formula  space group  system  theory  result
CoNi2RhRu2  Cm  at 8 GPa  MS-PBEl  near-Fermi-level density of states (DOS, window half-width ≈ 0.4 eV) 1.170 states/eV per atom; spin polarization around the Fermi energy -3.19 %; max. atomic spin moment ms 1.675 Bohr magnetons
Ru3Ge  Fm-3m  -  PBEsol+SOC  near-Fermi-level density of states (DOS, window half-width ≈ 0.2 eV) 1.403 states/eV per atom; max. atomic spin moment ms 0.917 Bohr magnetons; max. abs. orbital moment on a single atom 0.046 Bohr magnetons
AsLaS4  I41/a  -  SevenNet-0 (machine-learned potential)  E_form -0.87 eV/atom
Ba2SrGaO  P4/mmm  -  hybrid DFT (HSE06)  min. optical phonon freq. at Γ (imag. as negative) 48.50 cm-1